Computed values

Ba2SrCaO4 (space group P4/mmm) by PBEsol → average volume per atom 18.3 Å³/atom
C3 Nb1 Ta1 Ti1 (space group No. 156) by MS-B86bl → average DOS within approximately ±0.4 eV of the Fermi level 0.309 states/eV per atom
Ba2HfZrF12 (space group C222) by r²SCAN → formation energy -4.21 eV atom⁻¹
BaScAu (space group P4/nmm), (100) surface, 14.5 Å film by r²SCAN+D3(BJ)-ATM → calculated Eg 0.00 eV
Ba4 Mg1 Sn1 (space group No. 123) by N12 → average volume per atom 47.1 Å³/atom
Mg5 Ni1 Zn4(110) surface (space group No. 123), film 6.7 angstroms in thickness by WC (remark: doubtful) → average DOS within approximately ±0.2 eV of the Fermi level 0.442 states/eV per atom
ordered Cd0.25Zn0.75Se (space group No. 115), antimony on the selenium site (next to 4 Zn), 1/16 substitution by HSE06 → calculated HOMO-LUMO gap 0.000 eV
Na1 Nb2 O7 Sc1 (space group No. 5) by DSH → calculated Eg 7.00 eV
TiCo4Au (space group F-43m), V substituting for Ti, 1 in 4 by r²SCAN-L (remark: doubtful) → average DOS within approximately ±0.4 eV of the Fermi level 1.126 states/eV per atom, spin polarisation near the Fermi level -60.49 %, cell spin magnetic moment 19.58 Bohr magnetons, largest local spin magnetic moment μ_spin 1.868 Bohr magnetons
Ga5AlN5As (space group Cm), P substituting for N (site 3 of 5), 1 in 15 by HSE06 → substitutional energy 1.47 eV
Ti3Zn2O (space group P4132), Al substituting for Zn, 1 in 8 by r²SCAN → substitutional energy -0.56 eV
niobium digermanide (NbGe2) (space group No. 181), neutral niobium on the germanium site, 27-atom host supercell by r²SCAN → average DOS within approximately ±0.4 eV of the Fermi level 0.362 states/eV per atom